Calculated properties

the gas-phase dissociative ionization e⁻ + Co(CO)2(NO)(py) → Co(CO)2(py) + NO⁺ + 2 e⁻ (py: pyridine) was studied in PBE0-D3(BJ)//ωB97X-D3(BJ) (remark: not checked against measurements), where its Eth (thermochemical, 0 K) equals 11.52 eV.

The Fe interstitial in ordered In0.25Al0.75P in P-43m (an ordered alloy) was studied in r2SCAN with HSE06 band edges (remark: a lower state may be missing; less sure for a partly filled d or f shell; a charge may not be stable; an unsure finite-size correction; the host's gap may be too narrow), where its (+2/+3) thermodynamic transition level above the valence band edge equals 0.09 eV and its (+2/+3) thermodynamic transition level below the conduction band edge equals 2.31 eV.

Within ωB97M-V/SMD//B3LYP-D4, the aqueous Ge(OH)3-OSiH3 + H3PO4 reaction (Ge–O cleavage, SiGe oxide cluster model) (4 further explicit waters, etchant at 1 mol/L, associative path) (remark: this method missed its lab check) is found to have a ΔE_elec of the product complex vs. separated reactants of -47.1 kJ/mol.

Within r2SCAN+rVV10, a Si atom (bonded to N and 3 C) of intact adsorbed SiMe3(NMe2) on bare (110) face of In0.5Ga0.5As (coverage 0.69 per nm²) (remark: the alloy is an ordered stand-in) is found to have a bond length d(Si-N) of 1.82 angstrom, a shortest Si–C bond length of 1.86 angstrom, a largest bonded Si–C distance of 1.87 angstrom and a z − z(top heavy atom of the adsorbate-free surface) of 3.2 angstrom.

Within r2SCAN on HSE06 geometries, Ag incorporated on the Si sublattice in 4H-SiC in P63mc (4H polytype, charge -1, spin 1, on the hexagonal site of Si, about C3v symmetry, nucleus: C with 3 Si at 1.80 to 1.81 Å and 1 Ag at 2.13 Å, 3.53 Å from the atom with the most spin) is found to have a Voronoi spin population of the atom of 0.023 electrons.

Hf on In's site next to Zn on In's site in bixbyite In2O3 in Ia-3 (charge +1, spin 1/2, on the In site with 6 O at a mean 2.19 Å and the In site with 6 O at a mean 2.19 Å, about C1 symmetry) was studied in HSE06 hybrid DFT (remark: a lower, rearranged state exists), where its integrated spin density summed over all Hf sites equals 0.00 electrons, its integrated spin density summed over all In sites equals -0.03 electrons, its integrated spin density summed over all O sites equals 1.01 electrons and its integrated spin density summed over all Zn sites equals 0.01 electrons.

Within harmonic transition-state theory on r2SCAN+rVV10//rev-vdW-DF2, *MoCl4 → *MoCl3 + *Cl on NH*-precovered Mo(321), 12.6 NH* nm⁻² (1.11 nm² cell) (remark: the same calculation in rev-vdW-DF2 missed its lab check on clean surfaces' barriers; any barrier to entering the layer is left out; may be too fast, as any rise to the separated fragments isn't counted) is found to have a log10 of the probability of reaction per impinging gas molecule at 300 °C, provided the layer does not block it of 0.0.

An O atom (bonded to 1 In, 1 Ga and 1 Zn; 3.15 Å from the defect) at interstitial H (charge -1; as H on metal; nearest metals In at 1.8 Å, Zn at 2.5 Å, Ga at 2.9 Å, In at 3.1 Å and Ga at 3.1 Å) in amorphous InGaZnO4 (cooled at 3 K/ps) was studied in HSE06 on r2SCAN geometries (remark: such values missed their lab check; a learned potential made the glass; usually not the lowest form at this charge; includes a lasting rearrangement of the glass), where its nuclear quadrupole coupling constant C_Q of ¹⁷O equals 6.26 MHz.

A Ga–vacancy defect pair (Ga_Zr–V_O) in m-ZrO2 (in its lowest form at each charge) was studied in HSE06 hybrid DFT (remark: the supercell may bias an open shell's anisotropy; not checked against measurements), where its minimum eigenvalue of the elastic dipole tensor P(q = +2), electron chemical potential at the VBM (positive for a defect that expands the host) equals -9.3 eV, its middle eigenvalue of the elastic dipole tensor, charge state +2, EF at the valence band maximum (positive for lattice expansion) equals -1.8 eV and its largest principal value of the elastic dipole tensor in charge state +2 with the Fermi level at the VBM (positive for lattice expansion) equals 4.2 eV.

Within RPBE, ZnTe in F-43m (in shear on (111) along [-1-12], other stresses relaxed) (remark: not checked against measurements) is found to have a shear strain (engineering) at peak stress of 28 %.

A C atom (in C7H9MgO3; bonded to H and 2 C; C-C 1.37 to 1.50 Å) of the adsorbed product of the step O-Mg(EtCp)* + O3 → O-Mg(EtCpO3)* (earlier: Mg(EtCp)2 binds at O-H and loses EtCp as EtCpH) on α-cristobalite SiO2(101) with 4.9 single silanols per nm² (coverage 0.61 per nm²) was studied in PBEsol ΔSCF on r2SCAN+rVV10 geometries (remark: its lab check passed, but had no case like this; the product may have lower forms), where its BE(C 1s) relative to E_vac of the surface prior to adsorption (single-line experimental calibration) equals 289.10 eV.

Within r2SCAN meta-GGA, ZrO2:(Ge,Ti) in the polar Pca2₁ phase, on 6.25% and 6.25% of cation sites respectively (stress-free, one quasi-random Zr28Ge2Ti2O64 cell) (remark: not checked against measurements; the polar phase is strongly distorted) is found to have a unit-cell parameter a of 5.343 angstrom, a b-axis length of 5.033 angstrom and a lattice parameter c of 5.079 angstrom.

A Be–Ti defect pair (Be_Al–Ti_Al) in 2H-AlN (charge -1, spin 1/2, about Cs symmetry, nucleus: Al with 4 N at 1.85 to 1.92 Å, 3.07 Å from the atom with the most spin, mean of 2 alike) was studied in DD-PBE0 on HSE06 geometries, where its aluminum-27 nuclear quadrupole coupling eQV_zz/h equals 3.78 MHz and its Voronoi spin population of the atom equals 0.003 electrons.

the gas-phase TS for protolytic formation of WH3(CH3)3 from WH2(CH3)4 and H2 with release of CH4 (singlet path) was studied in ωB97X-D3(BJ), where its unsigned imaginary frequency νi equals 925 cm^-1, its length of the additional W-H bond between the two reactants equals 1.84 angstrom, its W–H Mayer BO (additional inter-reactant bond) equals 0.30 and its sum of Hirshfeld atomic charges Σq over the fragment from reactant 1 equals -0.05 e.

Within LAK on r2SCAN geometries, GaSb (F-43m) with Hg on 3.12% of the Ga sites (5.5×10²⁰ cm⁻³) (periodic array of neutral dopants, at the undoped r2SCAN+rVV10 lattice, no spin-orbit coupling) (remark: not checked against measurements) is found to have a VBM position above EF in the charged, jellium-compensated undoped cell with the same hole count of 0.254 eV.

2H-MoSe2 (P63/mmc) with F on 6.25% of the Se sites (2.0×10²¹ cm⁻³) (bulk layered crystal, periodic array of neutral dopants, at the undoped r2SCAN+rVV10 lattice, site symmetry m, no spin-orbit coupling) was studied in HSE06 on r2SCAN+rVV10 geometries (remark: not checked against measurements; another form is close in energy, and other methods may prefer it), where its supercell magnetic moment per dopant atom equals 1 μ_B, its local magnetic moment of F equals 0.04 μ_B and its contribution of F's neighbours to the magnetic moment equals 1.03 μ_B.

Within r2SCAN meta-GGA, As on Al's site at the Al core of the perfect 60° dislocation in AlAs in F-43m (Burgers vector 1/2⟨110⟩, line along ⟨110⟩, glide plane (111), core structure: glide set, with a 5/7 ring and a single period, one defect per 16.1 Å of line) is found to have a shortest bond length of As at the dislocation core in the 0 charge state of 2.42 angstrom, a net atomic charge of As at the dislocation core from Löwdin population analysis, charge state 0 of 0.00 e, a distance from the dislocation core center to the most stable site, q = 0 of 1.0 angstrom and a ΔV/V (Voronoi) of its most favorable site in the clean core (q = 0) of 18.6 %.

Within rev-vdW-DF2, Si2Cl6 adsorbed on Ni/Si-terminated NiSi(111) precovered with 1.9 Me-amd per nm² (1.54 nm² cell, Me-amd: N,N'-dimethylacetamidinate) (remark: this method missed its lab check on clean surfaces; the search may have missed a lower arrangement of the layer) is found to have an E_ads (negative if bound) of -0.67 eV.

A surface Cu atom (bonded to 2 H and 8 Cu; 0.1 Å above the adsorbate-free surface's top heavy atom) beside the adsorbed product of the step H2 → H* + H* (H2 dissociates at a bond to H) on bare Cu(100) (coverage 0.99 per nm²) was studied in r2SCAN+rVV10 (remark: the product may have lower forms), where its bond length d(Cu-H) equals 1.83 angstrom, its minimum Cu–Cu bond length equals 2.50 angstrom and its maximum Cu–Cu bond length equals 2.56 angstrom.

the gas-phase proton-transfer reaction Nb(CH3)3Cl2 + HI → Nb(CH3)2Cl2I + CH4 was studied in PW6B95-D3(BJ)//ωB97X-D3(BJ) (remark: the same calculation in ωB97M-V missed its lab check on transition metals' reaction enthalpies), where its ΔH_rxn at 298 K equals -148.7 kJ/mol.

the reaction Si2H6* → SiH3SiH2* + H* on Si-terminated NiSi2(111) precovered with 15.6 Ni per nm² (1.15 nm² cell) was studied in RPBE//rev-vdW-DF2 (remark: the surface itself rearranges), where its reverse activation barrier from the separately adsorbed products equals 0.53 eV and its energy of the activated complex relative to the reactant in the gas phase equals -0.92 eV.

Bi diffusion along the Cu(111)/N-terminated TiN(111) coincidence interface (matched at 4:3 surface cells, rotated by 30°, TiN strained by -2.4% and -2.4%) was studied in RPBE (remark: the same calculation in r2SCAN missed its lab check; an idealized interface), where its activation energy for migration of the Bi–vacancy pair on Cu sites along [-101] equals 1.09 eV and its activation energy for migration of the Bi–vacancy pair on Cu sites along [1-21] equals 1.09 eV.

the aqueous conversion of [ScF3(OH)(H2O)2]⁻ (distorted octahedral, singlet) to [ScF3(OH)]⁻ (tetrahedral, singlet) (balanced by liquid water) was studied in PBE0-D3(BJ)/SMD//B3LYP-D4 with no outer waters (remark: not checked against measurements), where its ΔG° at 25 °C equals -2.0 kJ/mol.

Within DFT (PBEsol), the Mn solute atom at the (110) surface of W in Im-3m (unreconstructed, with the step along [1-11], on the vicinal (5 4 -1) surface with terraces 11.6 Å wide, one Mn per 8.2 Å of step, with Mn in place of a step-edge W atom) (remark: converged only to about 0.04 eV) is found to have a work-function shift Δφ with respect to the clean surface of -0.03 eV.

Within r2SCAN meta-GGA, a Ga atom (bonded to 4 O; 3.48 Å from the defect) at interstitial H (charge -1; as H on metal; nearest metals Ga at 1.5 Å, Ga at 2.7 Å, Ga at 2.9 Å, In at 3.2 Å and Ga at 3.3 Å) in a-In-Ga-O (cation ratio In:Ga = 1:5) (remark: not checked against measurements; a learned potential made the glass; usually not the lowest form at this charge; includes a lasting rearrangement of the glass; without the cell's charged background, about 0.2 eV higher per unit of positive charge; with the core hole its sign may differ) is found to have an initial-state Ga 1s core-level binding energy shift relative to the Ga average in the defect-free film of 0.19 eV and a Ga 1s binding energy shift in the initial-state approximation, relative to the same atom without the defect of 0.32 eV.

A La–Y defect pair (La_Zr–Y_Zr) in ordered Hf0.5Zr0.5O2 in Pc (polar orthorhombic phase, Hf and Zr in alternate (001) planes, charge 0, atom: Y with 8 O at 2.11 to 3.06 Å, part of the defect) was studied in PBEsol ΔSCF on r2SCAN geometries (remark: such values missed their lab check, which had only other elements), where its Y 3d core-level binding energy shift relative to substitutional Y on the Hf site in charge state -1 equals 0.24 eV.

Within PBE0-D3(BJ)/SMD//B3LYP-D4, the aqueous cleavage of the Si-C bond of the corner unit Si(OH)-CH2 of the Si4(CH2)6 cage, H-terminated at its other corners (cluster model of SiC), by OH⁻ (3 further explicit waters, etchant at 1 mol/L, associative path) (remark: this method missed its lab check) is found to have a G_rel of the reactant complex (RC) at 25 °C, with the infinitely separated reactants set to zero of -0.2 kJ/mol, a ΔG of TS1 for Si-O bond formation at 25 °C with respect to the separate reactants of 94.6 kJ/mol, a Gibbs free energy of the intermediate (adduct) relative to the separated reactants at 25 °C of 87.0 kJ/mol, a G(TS2) − ΣG(isolated reactants) for Si–C bond breaking with H transfer at 25 °C of 132.6 kJ/mol and a Gibbs free energy change from the separated reactants to the product complex at 25 °C of -59.7 kJ/mol.

A Sr–Ta defect pair (Sr_Hf–Ta_Hf) in m-HfO2 (in its lowest form at each charge) was studied in HSE06 hybrid DFT (remark: the supercell may bias an open shell's anisotropy; not checked against measurements), where its strain derivative of the defect formation energy, dE_f/dε, for biaxial tension in the (001) plane, q = -2, EF at the VBM equals -288 meV/% and its formation energy strain slope, uniaxial tension ∥ [100], q = -2, EF − E_VBM = 0 equals -151 meV/%.

Within binary-encounter-Bethe (BEB) theory on G0W0 levels//ωB97X-D3(BJ), gaseous NiS (name: nickel monosulfide) (remark: not checked against measurements) is found to have a total electron impact ionisation cross-section at 10 eV of 0.280 Å², a total electron impact ionisation cross-section at 12 eV of 1.04 Å², a total electron impact ionisation cross-section at 15 eV of 2.21 Å², a total electron impact ionisation cross-section at 20 eV of 3.73 Å², a total electron impact ionisation cross-section at 30 eV of 5.79 Å² and a total electron impact ionisation cross-section at 50 eV of 7.48 Å².

Within HSE06 on r2SCAN geometries, an O atom (neighbours Ga at 1.99 Å (which has 5 O), Ga at 2.01 Å (6 O), In at 2.17 Å (5 O), In at 2.49 Å (6 O); 2.28 Å from the defect) at an O vacancy with one H 2.3 Å away (charge 0; as H on metal; the missing O was bonded to 2 In and 1 Ga; the metals nearest to the vacant site are Ga at 1.6 Å, In at 1.9 Å, In at 3.3 Å, In at 3.4 Å and Ga at 3.6 Å) in amorphous In-Ga-Zn oxide (In:Ga:Zn = 2:3:1) (remark: not checked against measurements; a learned potential made the glass; this form is never the stable one in HSE06) is found to have an oxygen-17 isotropic hyperfine coupling (HFC) of -52.1 MHz, a ¹⁷O hyperfine principal value (smallest in magnitude) of -37.5 MHz, a ¹⁷O hyperfine tensor eigenvalue of second-largest magnitude of -37.7 MHz and a largest-magnitude ¹⁷O A-tensor principal component of -81.0 MHz.

V_O near the a-Al2O3/1L-MoS2 interface (5.2 Å into the amorphous Al2O3 from interface 1, at a site bonded to 3 Al) was studied in TASK (remark: one site in one model; shallow levels aren't counted; a lower structure may be missing), where its most stable charge state from VBM to CBM of ML MoS2 equals 2 e.

Within BEEF-vdW on rev-vdW-DF2 geometries, an ordered monolayer of the thiol C8H18S (R-SH → RS* + ½ H2, R = octyl) on bare ZrN(100) (4.77 molecules per nm², 1 per cell) (remark: this kind of calculation missed its lab check; such changes were mostly too negative) is found to have a Φ_coated − Φ_uncoated of 0.99 eV.